* m-hafnium dioxide, niobium–fluorine complex (NbHf–FO), charge -1, spin 1/2, on the O site with 3 Hf at a mean 2.08 Å, about C1 symmetry, nucleus: Hf with 6 O at 2.04 to 2.20 Å and 1 F at 2.22 Å, 3.58 Å from the atom with the most spin: DD-PBE0 on HSE06 geometries (remark: this charge is never the stable one) spin density integrated over the atom's Voronoi cell 0.001 electrons
* monoclinic ZrO2 (P21/c), Mg on Zr's site next to Ta on Zr's site, charge 0, spin 1/2, about C1 symmetry, nucleus: Ta with 7 O at 1.87 to 2.29 Å, part of the defect, 4.26 Å from the atom with the most spin: PBEsol on HSE06 geometries (remark: this charge is never the stable one) spin density integrated over the atom's Voronoi cell -0.001 electrons